Calculated properties

1. hexagonal Hg in P6/mmm, No. 191, (11-20) surface, 14.0 Å film: PBEsol workfunction 4.26 eV [measured: Hg (solid, R-3m): work function = 4.49 eV]
2. C49 TiSi2, (100) surface, 7.1 Å film: RPBE workfunction 4.17 eV [measured: TiSi2 (Fddd): work function = 3.95 eV]
3. monoclinic Ti3GaAl2 in P2/m, No. 10, (001) surface, 20.8 Å film: PBE workfunction 4.37 eV
4. CoCuSi2 in Pmn21, (010) surface, 5.2 Å film: PBE workfunction 4.65 eV
5. orthorhombic MgPb in Pmma, No. 51, (001) surface, 5.3 Å film: PBE workfunction 4.13 eV
6. fcc Sr, (001) surface, 15.0 Å film: r2SCAN+D3(BJ) workfunction 2.57 eV [measured: Sr (Fm-3m): work function = 2.74 eV (approximate, photoelectric threshold)]
7. Cu3Ga in P63/mmc, (0001) surface, 8.5 Å film: revPBE+D3(BJ) workfunction 4.57 eV
8. monoclinic In6Sn in C2/m, No. 12, (100) surface, 11.2 Å film: r2SCAN workfunction 4.02 eV
9. orthorhombic ordered Mg0.5Zn0.5O in Cmmm, No. 65, (100) surface, 15.5 Å film: r2SCAN workfunction 6.03 eV
10. YPdGe in F-43m, (110) surface, 11.4 Å film: r2SCAN workfunction 3.49 eV
11. Th2S3-type Ti2O3 in Pnma, (001) surface, 12.3 Å film: PBEsol workfunction 3.52 eV [measured: Ti2O3 (R-3c): work function = 3.9 eV (single crystal, (10-12) face, UHV cleaved)]
12. NiH, film with its surfaces parallel to the (001) planes, about 7 Å thick, with Co for the outermost Ni: AM05 workfunction 4.80 eV